compound; space group; case; method; remark; result
amorphous InGaO_x (In/Ga = 2/1); -; 24 Ga atoms, no defects, quench #2; r2SCAN with semicore states; "such values missed their lab check; a learned potential made the glass"; "overall mean magnitude of the ⁷¹Ga NMR quadrupolar coupling C_Q 17.4 MHz; mean gallium-71 quadrupolar coupling magnitude C_Q for the 10 atoms with 4 oxygen nearest neighbours 19.9 MHz; mean gallium-71 quadrupolar coupling magnitude C_Q for the 10 atoms with 5 oxygen nearest neighbours 14.7 MHz; mean gallium-71 quadrupolar coupling magnitude C_Q for the 4 atoms with 6 oxygen nearest neighbours 18.0 MHz"
a-SiO₂ (4.1 OH/nm²); -; "reaction Ru(PhEt)(Et-chd) → Ru(PhEt)* + Et-chd (Ru(PhEt)(Et-chd) = (1-ethyl-1,4-cyclohexadiene)(ethylbenzene)ruthenium) at a full inhibitor layer of (dimethylamino)trimethylsilane (bound by SiMe3(NMe2) + H* → SiC3H9* + C2H7N; 2.8 per nm²), lateral cell area 1.45 nm², under 10 Pa of gas"; transition-state theory on HSE06-D3(BJ)//r2SCAN+rVV10; "not checked against measurements; a higher saddle may lie on the way; crowded by its periodic images; from a constrained structure, not a true saddle; one patch of a glass that a learned potential made; the constraint may raise the top; the slab has a lower form; the top is only rough; with estimated vibrations"; "Arrhenius activation energy of the reaction from the adsorbed state at 250 °C 3.94 eV; log10 of the surface reaction rate constant relative to the adsorbed state, k in s⁻¹, T = 250 °C -24.8"
neutral Co atom interacting with a neutral Ru atom in vacuum; -; projectile: Ru, target: Co at rest, energy: lab frame, scattering: classical, potential: repulsive part, state: lowest found; scalar-relativistic r2SCAN; not checked against measurements; "−(1/N)(dE/dx)_n at E = 271 eV 461 eV Å²; −(1/N)(dE/dx)_n at E = 814 eV 901 eV Å²; −(1/N)(dE/dx)_n at E = 2715 eV 1730 eV Å²; −(1/N)(dE/dx)_n at E = 8145 eV 2810 eV Å²"
indium arsenide (InAs); -; point defect B_In, with 1 × 10²⁰ cm⁻³ of charge-neutral defects; PBEsol (partly with r2SCAN force constants) + T-matrix and Boltzmann transport; "the same calculation in r2SCAN missed its lab check; the host's gap nearly or wholly closes in this functional"; "κ_L at 200 K 19.0 W m⁻¹ K⁻¹; κ_L at 400 K 9.98 W m⁻¹ K⁻¹; κ_L at 600 K 6.57 W m⁻¹ K⁻¹"
adsorbed NH on the Ru/Si-terminated (110) surface of CsCl-type RuSi; -; in-plane cell area 0.97 nm²; RPBE//rev-vdW-DF2; "not checked against measurements; lies above a mixture of thinner and denser layers in rev-vdW-DF2"; "adsorbate formation energy averaged over the layer, 6.2 nm⁻², with chemical potentials set by NH₃(g) and H₂(g) 0.53 eV; adsorbate formation energy averaged over the layer, 8.2 nm⁻², with chemical potentials set by NH₃(g) and H₂(g) 0.55 eV"
amorphous Si₃N₄ surface with 4.3 NH₂ nm⁻² and 4.3 NH nm⁻²; -; "reaction Mo(CO)6 → Mo(CO)5* + CO at a full inhibitor layer of 1,2,4-triazole (bound by triazole + NH2* → C2H2N3* + NH3; 3.4 per nm²), lateral cell area 1.16 nm², under 10 Pa of gas"; transition-state theory on HSE06-D3(BJ)//r2SCAN+rVV10; "not checked against measurements; its edge-sharing tetrahedra may be unusually reactive; one patch of a glass that a learned potential made; the slab has a lower form; with estimated vibrations"; "lg(r_net / s⁻¹) per site, competing pathways excluded, T = 150 °C -14.0; lg(r_net / s⁻¹) per site, competing pathways excluded, T = 250 °C -11.4; lg(r_net / s⁻¹) per site, competing pathways excluded, T = 350 °C -9.6"
amorphous MoO₃ with 4.1 OH/nm² (model of the native oxide on Mo); -; reaction MoOF4 → MoOF3* + F*, lateral cell area 1.46 nm², under 10 Pa of gas; transition-state theory on rev-vdW-DF2//r2SCAN+rVV10; "this method missed its lab check on sticking probabilities; from a constrained structure, not a true saddle; one patch of a glass that a learned potential made; the product can fall back, so it assumes a further step that takes 1 s; with estimated vibrations"; "lg(r_net / s⁻¹) per site, competing pathways excluded, T = 150 °C -7.6; lg(r_net / s⁻¹) per site, competing pathways excluded, T = 250 °C -8.6; lg(r_net / s⁻¹) per site, competing pathways excluded, T = 350 °C -9.3; lg(r_net / s⁻¹) per site, competing pathways excluded, T = 450 °C -9.8"
unmodified copper (111); -; ordered monolayer of the alkyne C20H38 (R-C≡CH → RCC* + ½ H2, R = octadecyl), grafting density 5.21 molecules/nm², 2 per simulation cell; rev-vdW-DF2; "this kind of calculation missed its lab check; such changes were mostly too negative"; work function shift relative to the uncoated surface -1.92 eV
zinc-blende SiGe; F4̄3m, cubic; Hᵢ–P_Ge center, an ordered alloy, charge 0, atom: Si with 1 H at 1.53 Å, 3 Ge at 2.37 Å and 1 P at 3.05 Å, 1.5 Å from the defect; r2SCAN ΔSCF; "such values missed their lab check; one k-point can split like atoms by about 0.3 eV; the frozen core may make Si's shifts 10 to 20% too large"; "initial-state contribution to the Si 2p core-level shift relative to the perfect crystal -0.30 eV; ΔE_B(Si 2p) due to final-state effects (vs. the pristine host) 0.09 eV"
the asymmetric 52.2° grain boundary (3 -4 0)/(2 -11 10) (Σ75) in bcc W; -; -; r2SCAN; not checked against measurements; γ_GB 2.65 J m⁻²
silicon carbide (SiC); P6₃mc, hexagonal; (011̄2) surface plane, 4H stacking, Si atom lying 0.71 Å under the outermost atom on one side of a 16.5 Å slab, 1×1 cell with atoms relaxed, cut splitting a single atomic layer to leave C outermost on each side; r2SCAN; may depend on the slab's thickness; "outward relaxation relative to the bulk-terminated position -0.05 Å; lateral atomic relaxation from the bulk-truncated position 0.19 Å; net Bader charge 2.71 e; d_min(Si-C) 1.859 Å; local magnetic moment 0.00 μ_B"
hydrogenated amorphous silicon carbonitride (SiCN:H) with 39% H (modelled as Si36N22C28H54); -; reaction Si-H + NH3 → Si-NH2 + H2 of one molecule with one Si-H bond, at one 1.49 Å bond picked as typical, with the attacked Si bonded to 1 H and 3 C, and the leaving H to 1 Si, before the molecule comes; r2SCAN+rVV10; the glass is a bond-switching model; "net charge on the attacked Si by Bader partitioning 2.74 e; net atomic charge of the leaving H from Bader analysis -0.67 e"
cassiterite (tin dioxide); -; point defect Mg_Sn, charge -1, spin 1/2, about Cs symmetry, nucleus: Sn with 6 O at 2.06 to 2.07 Å, 4.82 Å from the atom with the most spin, mean of 2 alike; PBEsol on HSE06 geometries; -; ∫(ρ↑ − ρ↓) dV over the atom's Voronoi cell 0.000 electrons
Sc-doped wurtzite GaN with Sc on 33.3% of cation sites; -; (0001) film, ε_xx = ε_yy = +3%, single SQS cell (Ga₃₂Sc₁₆N₄₈); LDA; the same calculation in r2SCAN+rVV10 missed its lab check; "electronic dielectric constant in the basal plane 6.34; ε_∞,∥ 6.54"
tetragonal (P42/nmc) HfO2 with Lu on 6.25% of the cation sites and compensating vacancies on 1.56% of the O sites; -; stress-free, one quasi-random Hf30Lu2O63 cell; r2SCAN; "the same calculation in r2SCAN+rVV10 missed its lab check; the tetragonal cell has distorted in this method"; energy relative to the polar orthorhombic Pca2_1 phase 48.0 meV per formula unit
MoF₆ + AlH(CH₃)₂ → MoHF₅ + Al(CH₃)₂F (gas-phase ligand exchange); -; -; PBE0-D3(BJ)//ωB97X-D3(BJ); not checked against measurements; reaction enthalpy ΔH_r (298 K) -76.6 kJ mol⁻¹
amorphous form of AlF₃; -; reaction Al* + 3 F* + 2 H(Me2amd)(g) → Al vacancy + AlF(Me2amd)2(g) + 2 HF(g) (Me2amd = N,N'-dimethylacetamidinate) at a top Al atom (originally bonded to 5 F), surface area of 1.39 nm² per cell; HSE06-D3(BJ)//r2SCAN+rVV10; "r2SCAN+rVV10 missed its lab check on which materials etch; one site of one small amorphous model"; overall reaction energy per atom removed 4.00 eV
loss of one F atom from adsorbed SiF₂ to the surface, forming SiF* and F*, on Si-terminated WSi₂(112) in the tetragonal phase; -; -; optB88-vdW//rev-vdW-DF2; "not checked against measurements; the surface itself rearranges"; reaction energy E_rxn, non-interacting separate adsorbates 0.00 eV
vacuum-separated ZrO₂ (011) slab containing 8 cation planes and constructed from the non-centrosymmetric orthorhombic structure (space group Pca2_1); -; polar axis c, with 1 × (O²⁻ added on the positive face and O²⁻ taken off on the negative face) per 38 Å² cell; r2SCAN+rVV10; "not checked against measurements; it may have no barrier to the lower form; only metastable"; cation sublattice layer spacing L7–L8 (L1 at the positive face of the polarization P) 1.709 Å
second transition state in the aqueous cleavage of the Si-N bond of SiH(NH2)2-NHSiH3 (a cluster model of hydrogen-rich nitride or polysilazane) by H3PO4; -; "3 further explicit waters, etchant at 1 mol/L, associative path; at this point: 2 H transfers"; B3LYP-D4/C-PCM; -; "length of the Si–N bond to the leaving group 1.729 Å; imaginary frequency (absolute value) 562 cm-1"
ferroelectric t-BaTiO₃(001) (P4mm) between (001)-oriented platinum plates with no voltage across them; -; 13 cation planes thick, ending in BaO, fcc Pt strained to fit the film, abrupt single-domain model, planes counted from the interface that the polarization points away from; r2SCAN+rVV10; not checked against measurements; layer-projected DOS at the Fermi energy, cation layer 13 0.019 per eV per cation
SrNi₂Ge₂; I4/mmm, tetragonal; DFT-r2SCAN optimised crystal structure; r2SCAN + Boltzmann transport with a constant mean free path; "this method missed its lab check; the bands' parts of the mean Hall coefficient nearly cancel, so unequal scattering could change even its sign"; "single-band carrier concentration at 295 K from the absolute value of the mean R_H 26.4 ×10²² cm⁻³; carrier Hall mobility normalised to a mean free path of 1 nm at 295 K 0.225 cm² V⁻¹ s⁻¹"
rutile TiO2 with 1 Al for Ti and 1 interstitial H in 8 formula units; -; lowest arrangement found, (001) film at +2% biaxial strain, space group P1; DD-PBE0 on r2SCAN+rVV10 geometries; not checked against measurements; calculated bandgap 3.57 eV
the aqueous reaction H2O2 + Zr(OH)3(OSi(OH)3) → Zr(OH)3(OOH) + Si(OH)4; -; undissociated molecules at 1 mol/L in pure water, no explicit solvent; r2SCAN-D4/SMD//B3LYP-D4; checked against only a few measurements; ΔG at 25 °C 2.1 kJ mol⁻¹
the reaction cyclo[CH(SiH)CHCHCHCH]* → (Cp)* + SiH* on Sc/Si-terminated ScSi(010) (axes c < a < b); -; -; harmonic transition-state theory on optB88-vdW//rev-vdW-DF2; "the same calculation in rev-vdW-DF2 missed its lab check on barriers; the program warned about an electronic state; the saddle has no imaginary mode on a rigid slab"; "log10(k_f/s⁻¹) at 200 °C 9.7; log10(k_f/s⁻¹) at 300 °C 10.2; log10(k_f/s⁻¹) at 400 °C 10.5; log₁₀(k_−1/s⁻¹), reverse step, per site with θ = 1 for each reacting adsorbate, T = 300 °C -2.1"
amorphous InGaZnO4 of low density (5.53 g/cm³); -; -; r2SCAN; a learned potential made the glass; "high-frequency relative permittivity (ε_∞) 3.84; density 5.53 g/cm³"
SiCl* + H* → HCl* + Si* on the Ni-terminated δ-Ni₂Si(100) surface (b < a < c); -; -; harmonic transition-state theory on rev-vdW-DF2; this method missed its lab check on barriers; "200 °C forward rate constant per site at unit coverages, log10(k/s⁻¹) 0.1; 300 °C forward rate constant per site at unit coverages, log10(k/s⁻¹) 2.3; 400 °C forward rate constant per site at unit coverages, log10(k/s⁻¹) 3.9"
the reaction CH3C(C)C(CH)CH2* + O* → CH3C(C)C(C)CH2* + OH* on Ru(10-15); -; -; harmonic transition-state theory on RPBE//rev-vdW-DF2; -; "200 °C forward rate constant per site at unit coverages, log10(k/s⁻¹) -2.5; 300 °C forward rate constant per site at unit coverages, log10(k/s⁻¹) 0.2; 400 °C forward rate constant per site at unit coverages, log10(k/s⁻¹) 2.1; log₁₀(k_−1/s⁻¹), reverse step, per site with θ = 1 for each reacting adsorbate, T = 300 °C -3.9"
CuAl; C2/m; Ru on Al's site, the 4i Al site whose nearest neighbor is Cu at 2.43 Å, cell with β = 125°; PBEsol; not checked against measurements; "ΔE_f relative to the most stable Ru site (Cu-rich limit set by E_f = 0 for a native defect) 1.66 eV; ΔE_f relative to the most stable Ru site (Al-rich limit set by E_f = 0 for a native defect) 2.59 eV; defect formation energy relative to the lowest-energy Ru site, with chemical potentials halfway between their extremes 2.13 eV"
gas-phase ion-pair formation e⁻ + AlHEt2 → AlHEt⁺ + C2H5⁻ + e⁻; -; -; r2SCAN-D4//ωB97X-D3(BJ); not checked against measurements; thermochemical threshold at 0 K 10.04 eV
surface dissociation step CH₂NH* + * → CH₂N* + H* on Al/Sc-terminated Al₃Sc(111); -; -; rev-vdW-DF2; this method missed its lab check; "E_a from the adsorbed reactant 1.38 eV; saddle-point energy with respect to the gaseous reactant -0.72 eV"
dissociation of SiBrI₃* into SiBrI₂* and I* on the Si-terminated TiSi(210) surface (lattice parameters b < c < a); -; -; harmonic transition-state theory on r2SCAN+rVV10//rev-vdW-DF2; "the same calculation in rev-vdW-DF2 missed its lab check on barriers; it probably has a faster way to split; further bonds break past the saddle"; "log₁₀(k_−1/s⁻¹), reverse step, per site with θ = 1 for each reacting adsorbate, T = 300 °C 3.4; base-10 logarithm of the reactive sticking coefficient at 300 °C 0.0"